DFT results

Calculations on Rh deposition on an Rh(111) substrate by thermal ALD with sequential exposures to Rh(C5H7O2)(CO)₂ and CH₃CH₂OH (doses: 10 Pa for 2 s then 100 Pa for 10 s, with 5 s purges, acac: acetylacetonate) with a mean-field microkinetic model on rev-vdW-DF2 (worse than guessing on published processes) (remark: this model missed its lab check; the model has no sink for the precursor's carbon, so any that stays limits growth; saturation is unsure, as dense layers rebuild the surface; unlimited, CVD-like growth from an endless supply of gas, with solid C favoured) yield a net growth per cycle (GPC) of Rh at 300 °C of 1.6 atoms/nm² and a net growth per cycle (GPC) of Rh at 400 °C of 46 atoms/nm².